First-principles data

Formula  Space group  Method  Remark  Magnetization M [μ_B/atom]
Cs<sub>2</sub>PbHgCl<sub>6</sub>  Fm-3m  r2SCAN+rVV10  -  0.0
RaOs<sub>2</sub>O<sub>6</sub>  P-31m  r2SCAN  the magnetic order is undecided  0.0
Fr2IBr5  Cm  r2SCAN+rVV10  -  0.0
Cs2TiI4Br2  I4/mmm  r2SCAN+rVV10  -  0.0
Na2YSbS4  P2/m  r2SCAN  -  0.0
Ba2Fe2Al2H13  P-6  r2SCAN  -  0.0
yttrium hydroxide  P6<sub>3</sub>/m  PBE  -  0.0
Si<sub>2</sub>O<sub>3</sub>F<sub>2</sub>  Fdd2  r2SCAN  -  0.0